Computed values

With rev-vdW-DF2, we obtain for a stack of α-In2Se3 (fourfold side up), α-In2Se3 (fourfold side down) and α-In2Se3 (fourfold side down) (bottom to top) in AcBbA CaAbC BcCaB stacking (sites lettered from the bottom, anions in capitals) (remark: not checked against measurements; rough, as the gap is nearly or fully closed) a change in electrostatic potential from the bottom vacuum to the top vacuum of -572.1 mV and a P_2D (out of plane, positive upward) of -5.065 pC/m.
Calculations on a bilayer of HfSSe (Se-Hf-S from the bottom) on HfSSe (S-Hf-Se from the bottom) in AbC AcB stacking (sites lettered from the bottom, anions in capitals) with optB86b-vdW (remark: not checked against measurements) yield a change in electrostatic potential from the bottom vacuum to the top vacuum of 82.9 mV, an interlayer C-mode frequency (rigid-layer approximation) of 13.0 cm⁻¹, an out-of-plane rigid-layer mode frequency of 28.7 cm⁻¹ and a ΔV (electrostatic potential averaged over atomic sites, top layer − bottom layer) of 69.9 mV.
With HSE06-D3(BJ) on r2SCAN+rVV10 geometries, we obtain for PtSSe on ZrS2 with the Se plane at the interface (Se-Pt-S upward), AbC AbC stacking (stacking order: bottom → top, anions: uppercase, in-plane lattices: strained to match) (remark: not checked against measurements) a change in electrostatic potential from the bottom vacuum to the top vacuum of -777.0 mV.
With HSE06-D3(BJ) on r2SCAN+rVV10 geometries, we obtain for ZrSSe (S-Zr-Se upward) on SnSe2, AbC AcB stacked heterobilayer (stacking order: bottom → top, anions: uppercase, in-plane lattices: strained to match) (remark: not checked against measurements) a change in electrostatic potential from the bottom vacuum to the top vacuum of -85.6 mV.
With HSE06-D3(BJ) on r2SCAN+rVV10 geometries, we obtain for HfSSe (Se-Hf-S from the top) on HfS2 halfway between AbC AbC and AbC BcA stacking (stacking order: bottom → top, anions: uppercase, in-plane lattices: strained to match) (remark: not checked against measurements) a change in electrostatic potential from the bottom vacuum to the top vacuum of -29.5 mV.
Calculations on a bilayer of GaSe-type GaInSe2 (Se-Ga-In-Se from the bottom) on SnSe2 in AbC BccB stacking (stacking order: bottom → top, anions: uppercase, in-plane lattices: strained to match) with HSE06-D3(BJ) on r2SCAN+rVV10 geometries (remark: not checked against measurements) yield a change in electrostatic potential from the bottom vacuum to the top vacuum of -225.1 mV.
Calculations on a SnS2-supported ZrSSe layer (S-Zr-Se bottom to top) in the registry halfway between AbC AcB and AbC BaC (stacking order: bottom → top, anions: uppercase, in-plane lattices: strained to match) with rev-vdW-DF2 (remark: not checked against measurements) yield a change in electrostatic potential from the bottom vacuum to the top vacuum of -18.4 mV.
Calculations on ZrSSe (S-Zr-Se from the top) on ZrSe2 halfway between AbC AbC and AbC BcA stacking (stacking order: bottom → top, anions: uppercase, in-plane lattices: strained to match) with rev-vdW-DF2 (remark: not checked against measurements) yield a change in electrostatic potential from the bottom vacuum to the top vacuum of 55.0 mV.
With optB86b-vdW, we obtain for ZrSSe (Se-Zr-S upward) on ZrS2, AbC CaB stacked heterobilayer (stacking order: bottom → top, anions: uppercase, in-plane lattices: strained to match) (remark: not checked against measurements) a change in electrostatic potential from the bottom vacuum to the top vacuum of 63.3 mV.
With rev-vdW-DF2, we obtain for a parallel bilayer of CdI2-type ZnBr2 on SnS2 midway between AbC AbC and AbC BcA stacking (stacking order: bottom → top, anions: uppercase, in-plane lattices: strained to match) (remark: not checked against measurements) a change in electrostatic potential from the bottom vacuum to the top vacuum of 102.1 mV.
With rev-vdW-DF2, we obtain for a parallel bilayer of H-WTe2 on GaS midway between AbbA BcB and AbbA CaC stacking (stacking order: bottom → top, anions: uppercase, in-plane lattices: strained to match) (remark: not checked against measurements) a change in electrostatic potential from the bottom vacuum to the top vacuum of 12.0 mV.
Calculations on a bilayer of SnSSe (S-Sn-Se from the bottom) on SnSSe (Se-Sn-S from the bottom) in AcB CaB stacking (sites labeled bottom to top, uppercase for anions and lowercase for cations) with optB86b-vdW (remark: not checked against measurements) yield a change in electrostatic potential from the bottom vacuum to the top vacuum of -34.7 mV, an interlayer C-mode frequency (rigid-layer approximation) of 19.4 cm⁻¹, an out-of-plane rigid-layer mode frequency of 29.3 cm⁻¹ and a ΔV (electrostatic potential averaged over atomic sites, top layer − bottom layer) of -37.4 mV.